Simulation summary

crystal, symmetry, case, method, density of states within about 0.2 eV of the Fermi level [states/eV per atom]
Y2Li2In, P4/mbm, on the lattice of Y2Cu2In, r2SCAN-L, 1.227
YPt3B2, P6/mmm, -, r2SCAN, 0.558